hcp lanthanum; SevenNet-l3i5 (machine-learned potential); C44: 4.34 GPa; Poisson's ratio (Hill): 0.407; longitudinal sound speed in the polycrystalline material: 2.412 km s⁻¹; S-wave velocity of the polycrystalline material: 0.954 km s⁻¹; Debye temperature from elastic constants: 96.35 K [measured: La (A3 (hexagonal), P63/mmc): Poisson's ratio 0.288; La (double hcp (α), P63/mmc): Debye temperature 142 K (0 K); La (α, P63/mmc): longitudinal speed of sound 2770 m/s, transverse speed of sound 1540 m/s]
Li5NaS6 in R32, rhombohedral; vdW-DF; hole conductivity effective mass (directional harmonic mean): 0.810 mₑ
Sc2MgSiO6 in P-6m2, hexagonal; HSE06; formation energy per atom: -3.10 eV atom⁻¹
Al3NiRhPt in P4mm, tetragonal, ε_[110] = -2.4%, uniaxial; HSE06; theoretical energy gap: 0.00 eV
CaBa2Sb2 in P-3m1, trigonal; PBEsol; bulk modulus B_0: 29 GPa
ordered Sn1.5Si2.5C3 in R3m, rhombohedral; OFR2; DOS near E_F (about ±0.4 eV): 0.162 states/eV per atom
TaFe in Pm-3m, spins up-up-down-down; WC; theoretical energy gap: 0.00 eV
Ti3Nb3Au2 in R32; HSE06; DOS near E_F (about ±0.2 eV): 0.343 states/eV per atom